Calculated properties

Formula; Space group; Theory; Magnetic moment per atom [Bohr magnetons per atom]
Co5Hf; P63mc, hexagonal; r²SCAN; 1.27
AsF9S3; Cm, monoclinic; r2SCAN+D4; 0.00
Mg4PdPt; I4/mcm, tetragonal; GGA-PBE; 0.00
SrI; Ibam; r2SCAN+rVV10; 0.00
CdCuF6K2; P4/mmm, tetragonal; r²SCAN; 0.00
Ba3CdSn2; P-3m1; r²SCAN; 0.00
Li2O3Re; R-3c, rhombohedral; r2SCAN+rVV10; 0.00
B2SiY; Pbam, orthorhombic; r²SCAN; 0.00
Au2Lu; I4/mmm, tetragonal; GGA-PBE; 0.00
B2NiY; Pnma, orthorhombic; r²SCAN; 0.00
FFrI; P21/c, monoclinic; r2SCAN+rVV10; 0.00
ordered Rb0.5Na0.5MnAs; P4/nmm, tetragonal; r²SCAN; 0.00